r2SCAN run on Cr1 O12 Y6 [R-3] finished: formation enthalpy = -3.37 eV atom⁻¹
r2SCAN+rVV10 run on Bi1 Eu1 Na3 Sb2 Sr2 [Amm2] finished: formation enthalpy = -0.97 eV atom⁻¹
r2SCAN run on Nb1 Pd2 Pt5 [I4/mmm] finished: formation enthalpy = -0.42 eV atom⁻¹
r2SCAN+U run on Np2PuO6 [Immm] finished: formation enthalpy = -3.65 eV atom⁻¹
r2SCAN run on B1 Pd4 Pt2 [Fddd] finished: formation enthalpy = -0.18 eV atom⁻¹
r2SCAN run on Mg4 Pt4 Y3 [Immm] finished: formation enthalpy = -0.96 eV atom⁻¹
r2SCAN+rVV10 run on Hg2 I4 In1 Rb1 [P1] finished: formation enthalpy = -0.67 eV atom⁻¹
r2SCAN+rVV10 run on C₂H₈N₆O₂ [Pna2₁] finished: formation enthalpy = -0.31 eV atom⁻¹
r2SCAN+U run on Cs1 F6 K1 W1 [P-31c] finished: formation enthalpy = -2.94 eV atom⁻¹
r2SCAN run on Ni1 Rh2 Zn3 [P-3m1] finished: formation enthalpy = -0.39 eV atom⁻¹
r2SCAN run on Na2RhO3 [C2/m] finished: formation enthalpy = -1.41 eV atom⁻¹
r2SCAN run on B1 Cd1 F6 Na1 [C2] finished: formation enthalpy = -2.88 eV atom⁻¹
r2SCAN+rVV10 run on Cu2 Rb2 Se4 U1 [C2/m] finished: formation enthalpy = -1.17 eV atom⁻¹
r2SCAN run on Mn14FeGa [Cmmm] finished: formation enthalpy = -0.01 eV atom⁻¹
r2SCAN run on La8Ge5Sb [I-4] finished: formation enthalpy = -1.03 eV atom⁻¹
r2SCAN run on BaZnSiO4 [Cm] finished: formation enthalpy = -2.72 eV atom⁻¹